Computed values

Within PBEsol+SOC, Pd₂GdSi₂ [Fmmm, #69] is found to have a net magnetization of 1.40 μB per atom. the VMnRbBr₆ (112̄0) surface [P312, #149] (film 13.3 angstroms in thickness) was studied in DFT-HSE06, where its net magnetization equals 0.78 μB per atom. The (10-11) surface of Fe3Ga2 [R-3m] (10.1 Å film) was studied in DFT-PBEsol, where its net magnetization equals 1.28 μB per atom. the Al₂FeSc (110) surface [P4/mmm, #123] (film 8.3 angstroms in thickness) was studied in DFT-PBEsol, where its net magnetization equals 0.27 μB per atom. the PdIrBaO₆ (112̄0) surface [P312, #149] (film 7.8 angstroms in thickness) was studied in DFT-PBEsol, where its net magnetization equals 0.03 μB per atom. the Cd₂Cu₉Pr (100) surface [P4/mbm, #127] (film 8.3 angstroms in thickness) was studied in vdW-DF2, where its net magnetization equals 0.19 μB per atom. Within LDA+U, Ir₂NdGe₂ [P4/nmm, #129] is found to have a net magnetization of 0.62 μB per atom. MnCu2In [Fm-3m] was studied in OFR2, where its net magnetization equals 0.98 μB per atom. Measurements on it find a saturation moment per atom of 1 μB. Within DFT-r2SCAN, the IrMnLiO₆ (112̄0) surface [P312, #149] (film 7.5 angstroms in thickness) (remark: doubtful) is found to have a net magnetization of 0.19 μB per atom. Within vdW-DF-cx, the MnTl₂SiSe₄ (100) surface [I4̄2m, #121] (film 4.0 angstroms in thickness) (remark: not the ground state) is found to have a net magnetization of 0.62 μB per atom. CrNbHfN₃ [C2/m, #12] was studied in DFT-r2SCAN (remark: not the ground state), where its net magnetization equals 0.40 μB per atom. Within HLE16, V₄MgS₈ [F4̄3m, #216] is found to have a net magnetization of 0.46 μB per atom.